First-principles data

- chromium thiophosphate in #12, freestanding sheet, 1 ML: LDA ionization potential 5.64 eV
- Ti2PtPdSi2 (titanium platinum palladium silicide) in #31, (100) facet, 5.7 Å thin film: r²SCAN surface energy 2.37 J/m2
- B1 magnesium telluride(110) surface, 8.4 Å thin film: PBE0@PBE electron affinity 3.42 eV
- SnGeSSe in R3m, (11-20) surface, 4.0 Å film: GGA-PBE electron affinity 3.49 eV